Calculated properties

crystal; space group; case; functional; remark; enthalpy of formation [eV/atom]; expt.
indium gallium selenide In3GaSe4; I-42m; -; DFT (LDA); doubtful: it includes the strain energy of another functional's geometry; -0.42; -
GaSb; P4/nmm; -; rev-vdW-DF2; -; 0.13; GaSb (F-43m): formation enthalpy = -41.8 kJ/mol (298 K)
ScTe; P63mc; -; DFT (r2SCAN); doubtful: it includes the strain energy of another functional's geometry; -0.89; -
lanthanum vanadium manganese sulfide La2VMnS6; Fm-3m; -; MACE-MPA-0 (machine-learned potential); not the ground state; -1.24; -
BaSrOTe; P4/mmm; -; DFT (LDA); -; -1.82; -
Ge7S3Se4; R3m; ordered, space group R3m, 29% unlike pairs; DFT (r2SCAN); doubtful: it includes the strain energy of another functional's geometry; -0.16; -
palladium silicide PdSi; P2_13; -; DFT (PBE); -; -0.37; PdSi (Pnma): formation enthalpy = -54 kJ/mol
WMoSSe3; P3m1; -; DFT (PBE); doubtful: it includes the strain energy of another functional's geometry; -0.66; -
YVCoAg; Amm2; -; SevenNet-0 (machine-learned potential); -; 0.22; -
molybdenum titanium nitride MoTi7N8; P2/m; -; DFT (PBEsol); -; -1.77; -
HfTa2TiSi4; R3m; -; rSCAN; doubtful: it includes the strain energy of another functional's geometry; -0.31; -
TaBi2VO10; Amm2; -; DFT (PBEsol); -; -1.52; -
Dy6Co2Ga intermetallic; Immm; -; DFT (PBE); -; -0.29; -
BaSrHfTiO6; Pmm2; -; DFT (PBE); -; -3.26; -
Ni4GeSi3; Pm; -; r2SCAN+rVV10; doubtful: it includes the strain energy of another functional's geometry; -0.43; -
PbSi2N4; I-42d; -; DFT (LDA); doubtful: it includes the strain energy of another functional's geometry; -0.55; -
hafnium zirconium molybdenum silicide Hf2ZrMoSi4; Pmmm; -; DFT (PBE); -; -0.35; -
TaW4Ru3; P4/mmm; -; DFT (PBEsol); -; 0.07; -
MnVAs2Br2; Pm; -; DFT (LDA); doubtful: it includes the strain energy of another functional's geometry; -0.35; -
CoV2O3F6; C2; -; PBE+U; -; -2.47; -
tantalum molybdenum carbide TaMo3C4; Pm-3m; -; AM05; -; -0.09; -
ilmenite-type CdSnO3; -; -; LAK; doubtful: it includes the strain energy of another functional's geometry; -1.77; -
molybdenum chromium carbide MoCr22C6; Fm-3m; -; DFT (PBE); -; -0.05; -
cesium lanthanum hafnium oxide CsLaHf2O6; P4/mmm; -; SCAN; doubtful: it includes the strain energy of another functional's geometry; -3.58; -
PtPd2NiSi4; Pm; -; DFT (PBE); doubtful: it includes the strain energy of another functional's geometry; -0.53; -
ruthenium vanadium nickel silicide RuVNi2Si8; P4/mmm; -; BLYP; doubtful: it includes the strain energy of another functional's geometry; -0.02; -
MgLu2O4; I4/mmm; -; MACE-MPA-0 (machine-learned potential); -; -3.22; -
Mg2Zn3Te5; R3m; -; DFT (PBE); -; -0.61; -
In2TeS; Amm2; -; PET-OMat-S (machine-learned potential); -; -0.36; -
strontium zirconium oxide SrZrO2; R3m; -; DFT (PBEsol); -; -2.50; -
SnGe4STe4; R3m; -; DFT (LDA); -; -0.20; -
SrZnSi2O6; C2/c; -; SevenNet-0 (machine-learned potential); -; -2.64; -